[DFT (PBEsol)] strontium aluminum oxide SrAl4O7 (C2/c, No. 15), +2% (001) biaxial strain: lowest optical phonon at the zone centre (negative if imaginary) = 95.56 cm⁻¹, mean electronic relative permittivity = 2.832, long-wavelength refractive index (mean over directions) = 1.683; vs observed: unstrained SrAl4O7 (C2/c): refractive index 1.64 (at 589 nm, greatest principal value)
[HSE06 hybrid DFT] V-Mo compound VMo3 (Immm, No. 71): transverse speed of sound in a polycrystal = 3.520 km/s, elastic Debye temperature = 477.7 K
[MS0] ordered Cd0.25Zn0.75S0.5Se0.5 (R3m, No. 160): energy of formation = -0.68 eV/atom
[DFT (PBEsol)] SnTiZnMgO6 (R3, No. 146) (remark: doubtful): mean electron mass = 0.54 m_e
[r2SCAN+rVV10] B2 TiCo (Pm-3m), +4.5% shear strain between [001] and [110]: calculated band gap = 0.00 eV; vs observed: unstrained TiCo (Pm-3m): band gap 0 eV (a metal, no gap)
[DFT (PBEsol)] BaSr2V2O8 (R3m): mean electron mass = 1.94 m_e
[rVV10] TiAsH (F-43m, No. 216): density of states within about 0.2 eV of the Fermi level = 0.795 states/eV per atom, mean Fermi velocity = 2.060 10⁵ m/s
[PET-OMat-S (machine-learned potential)] ordered LaZnAl2Si0.5Ge0.5 (Amm2, No. 38): volume = 19.9 Å³/atom